KCaPuF6 (P-31c); r2SCAN+U; net moment: 0.56 μB per atom